HfZr3C4 [Pm-3m, no. 221] by r2SCAN+rVV10 -> theoretical band gap 0.00 eV
zinc metagermanate (ZnGeO3) [C2/c, no. 15] by HSE06@PBE -> theoretical band gap 4.04 eV
potassium metaantimonate (KSbO3) [R-3, no. 148] by HSE06@PBE -> theoretical band gap 4.22 eV
SnSe, (001) film, about 12 Å thick by DFT-LDA -> theoretical band gap 0.43 eV
MgCdZnTe3 [P3m1, no. 156], (11-20) facet, 9.1 Å thick film by PBE+D3 -> theoretical band gap 1.77 eV
AgCuI2 [P2_1/m, no. 11] by HSEsol -> theoretical band gap 2.22 eV
Hg3Zn3Te4Se2 [Cm] by PBE0 -> theoretical band gap 1.41 eV
SnCuS2 [P4mm, no. 99], sheet, N = 3 layers by rSCAN -> theoretical band gap 0.00 eV
α-ScHO2 [Pnma, no. 62] by DFT-LDA -> theoretical band gap 4.51 eV
CaMgS2 [R-3m, no. 166], (10-10) facet, 5.6 Å thick film by HSEsol -> theoretical band gap 2.99 eV
zinc-blende GaP [F-43m], (110) surface, 7.7 Å film by HSE06@PBE -> theoretical band gap 1.86 eV; vs measured: bulk GaP (F-43m): band gap = 2.26 eV (approximate)
Sr4HfZrTi2O12 [Pmm2, no. 25] by PBE0 -> theoretical band gap 5.13 eV